Q: What does PBEsol give for Si: silicon with 1 B, 1 P and 1 H added, and 1 Si removed, in charge state +1, structure 8041d7?
A: The E − E_initial is -0.18 eV.

Task: estimate the PBEsol result for HfO2: monoclinic HfO2 with 1 N and 1 Si added, and 1 O removed, in charge state +2, structure aeb522.
Answer: E − E_initial 2.18 eV